Calculated properties

When GaAl₂F₉ (P3̄m1) is calculated with DFT-LDA (remark: doubtful: the cell and its end members may not have kept one structure), the alloy formation enthalpy from the Pm3̄m parent compounds AlF₃ and GaF₃ is 6.413 meV per atom.